tetragonal platinum(II) sulfide (PtS) (No. 131); HSE; lattice constant a 3.506 Å; lattice constant c 6.054 Å; vs observed: a = 3.469, c = 6.109 Å (tetragonal, B17)
orthorhombic Mg5PrY2 (No. 69); GGA-PBEsol; lattice constant a 7.445 Å; lattice constant b 7.447 Å; lattice constant c 14.86 Å; density 3.550 g/cm³; mean distance to the nearest neighbour 3.175 Å; mean distance from Pr to its 8 nearest neighbours 3.197 Å
tetragonal Ta2Nb5Pd (No. 139); r²SCAN; lattice constant a 6.549 Å; lattice constant c 6.526 Å; density 11.07 g/cm³; mean distance to the nearest neighbour 2.833 Å; mean distance from Ta to its 8 nearest neighbours 2.833 Å
zinc telluride (ZnTe), substitutional Bi on the Zn site, 1 of 27 replaced; r²SCAN; lattice constant a 6.162 Å; mean distance from the doped site to its 4 nearest neighbours 3.013 Å; change in volume per atom 2.329 %
RbNbAsO5Cl (P4/nmm), Ta substituting for Nb, 1 in 4; HSE; lattice constant a 6.677 Å; lattice constant c 7.905 Å; mean distance from the doped site to its nearest neighbour 1.719 Å; change in volume per atom -0.072 %
Mg2PtSn (P4/mmm), Al substituting for Pt, 1 in 8; r²SCAN; lattice constant a 3.128 Å; lattice constant c 7.979 Å; mean distance from the doped site to its 8 nearest neighbours 2.849 Å; change in volume per atom 1.491 %
orthorhombic Na2CdBr4 (No. 65); GGA-PBEsol; lattice constant a 8.452 Å; lattice constant b 11.79 Å; lattice constant c 4.068 Å; density 3.916 g/cm³; mean distance to the nearest neighbour 2.826 Å; mean distance from Br to its 4 nearest neighbours 2.885 Å
rhombohedral Ba2PrSbO6 (No. 148); GGA-PBEsol; lattice constant a 6.054 Å; lattice constant c 14.68 Å